DFT results

| Crystal | Space group | Case | Functional | Remark | Result |
|---|---|---|---|---|---|
| Sn₄PtS₈Se₂ | #156 | As incorporated on the Se sublattice (As_{Se}) (next to 3 Pt), 1 in every 6 substituted | r2SCAN+D3(BJ) | - | energy of substitution 0.9 eV |
| Pb₄SnSSe₄ (010) surface | #12 | thickness t = 8.5 Å | vdW-DF3-opt1 | doubtful: it includes the strain energy of another functional's geometry | specific surface energy 0.4 J m-2 |
| Hf₆AlAs₂ (101̄0) surface | #189 | thickness t = 6.3 Å | r2SCAN+SOC | doubtful: it includes the strain energy of another functional's geometry | specific surface energy 1.8 J m-2 |
| Ta5NbC6 | P-3m1 | neutral C vacancy (site 2 of 3), 48-atom cell, from the pure elements | PBEsol | doubtful | formation enthalpy 0.7 eV |
| B11 TiAg | P4/nmm | (101) surface, 13.5 Å film | MACE-MPA-0 (machine-learned potential) | - | specific surface energy 1.5 J m-2 |
| Cs₃Ag₃P₂ | #166 | neutral H interstitial (Hᵢ), relative to the pure elements, supercell of 32 atoms | r²SCAN | doubtful | formation enthalpy 1.2 eV |
| half-Heusler ErNiSb | - | - | PBEsol+SOC | - | net spin moment 0.9 Bohr magnetons per atom |
| Sc6AlN7 | R-3 | O substituting for N (next to 6 Sc), 1 in 14 | HSE06 | doubtful: it includes the strain energy of another functional's geometry | energy of substitution -2.7 eV |